Simulation summary

| formula | symmetry | method | Young's modulus [GPa] | shear modulus [GPa] | bulk modulus [GPa] | universal index of elastic anisotropy |
|---|---|---|---|---|---|---|
| MgZnSi2P4 | I-4 | hybrid DFT (HSE06) | 117.1 | 46 | 86 | 0.61 |